Simulation summary

r2SCAN gives the 24 In atoms in low-density a-InGaZnO4 (ρ = 4.75 g/cm³) (defect-free, melt-quenched sample 6) (remark: not checked against measurements; a learned potential made the glass) a mean initial-state In 1s BE shift of the 3 atoms with 4 O nearest neighbors (vs. the overall In mean) of 0.39 eV, a mean initial-state In 1s BE shift of the 16 atoms with 5 O nearest neighbors (vs. the overall In mean) of -0.01 eV and a mean initial-state In 1s BE shift of the 5 atoms with 6 O nearest neighbors (vs. the overall In mean) of -0.21 eV.